Computed values

compound  system  theory  shortest bond from adsorbate F to surface Si [Å]
atomic F adsorbed on Si-terminated PtSi(011) (axes b < a < c) precovered with 10.1 Si per nm²  1.58 nm² cell  rev-vdW-DF2  1.63